Formula & System & Theory & Remark & Mean optical permittivity \\
\hline
Li-substituted polar orthorhombic HfO$_{2}$ with Li on 6.25% of cation sites and 4.69% of the O sites vacant to compensate it & stress-free, one quasi-random Hf30Li2O61 cell & HSE06 & not checked against measurements & 4.24 \\
Zn-Mo co-doped m-ZrO$_{2}$ (P21/c), 6.25 cat% Zn and 6.25 cat% Mo & stress-free, one quasi-random Zr28Zn2Mo2O64 cell & r²SCAN & not checked against measurements & 5.07 \\
Sr:ZrO$_{2}$, tetragonal P42/nmc, 3.12% cation-site substitution with 1.56% compensating and 3.12% additional uncompensated O-site vacancies & stress-free, one quasi-random Zr31SrO61 cell & HSE06 & not checked against measurements; the tetragonal cell is distorted, and is tetragonal only on average & 4.98 \\
tetragonal (P42/nmc) Hf0.5Zr0.5O2 with Ga on 6.25% of the cation sites and P on 6.25% of the cation sites & stress-free, one quasi-random Hf14Zr14Ga2P2O64 cell & r2SCAN+rVV10 & not checked against measurements; the tetragonal cell is distorted, and is tetragonal only on average & 4.71 \\
monoclinic-phase HfO$_{2}$ (P21/c) with 6.25% of anion sites occupied by S & stress-free, Hf32O60S4 cell & r²SCAN & not checked against measurements & 4.99 \\
Y-doped polar orthorhombic HfO$_{2}$ (Pca2₁) with Y on 12.5% of cation sites, compensating vacancies on 3.12% of O sites, and the dopants filling adjacent cation planes normal to b in turn & stress-free, Hf28Y4O62 cell & LDA & not checked against measurements & 5.01 \\
polar orthorhombic (Pca21) HfO$_{2}$ with Mg on 6.25% of the cation sites and Nb on 12.5% of the cation sites & stress-free, one quasi-random Hf26Nb4Mg2O64 cell & PBEsol & not checked against measurements & 5.32 \\
monoclinic (P21/c) ZrO2 with La on 6.25% of the cation sites, Sc on 6.25% of the cation sites and compensating vacancies on 3.12% of the O sites & stress-free, one quasi-random Zr28La2Sc2O62 cell & r²SCAN & not checked against measurements & 4.76 \\
tetragonal (P42/nmc) Hf0.5Zr0.5O2 with Gd on 12.5% of the cation sites, Si on 6.25% of the cation sites and compensating vacancies on 3.12% of the O sites & stress-free, one quasi-random Hf13Zr13Gd4Si2O62 cell & PBEsol & not checked against measurements; the tetragonal cell is distorted, and is tetragonal only on average & 5.12 \\
tetragonal P42/nmc HfO$_{2}$ with Ho substituting 12.5% of the cation sites and charge-compensating vacancies on 3.12% of the O sites & stress-free, one quasi-random Hf28Ho4O62 cell & PBEsol & not checked against measurements; the tetragonal cell is distorted, and is tetragonal only on average; the cell is held, and may deform if free & 5.04 \\
tetragonal (P42/nmc) Hf0.5Zr0.5O2 with Sr on 6.25% of the cation sites and W on 6.25% of the cation sites & stress-free, one quasi-random Hf14Zr14Sr2W2O64 cell & LDA & not checked against measurements; the tetragonal cell is distorted, and is tetragonal only on average & 5.40 \\
tetragonal polymorph of Hf$_{0.5}$Zr$_{0.5}$O$_{2}$ (P42/nmc) with 12.5% of its cation sites taken by La and 6.25% by Mo & stress-free, one quasi-random Hf13Zr13La4Mo2O64 cell & HSE06 & not checked against measurements; the tetragonal cell is distorted, and is tetragonal only on average & 4.55 \\
lanthanum–yttrium co-doped tetragonal Hf$_{0.5}$Zr$_{0.5}$O$_{2}$ (P42/nmc), on 6.25% and 6.25% of cation sites respectively, with 3.12% of O sites vacant as compensation & stress-free, one quasi-random Hf14Zr14La2Y2O62 cell & r2SCAN+rVV10 & not checked against measurements & 4.83 \\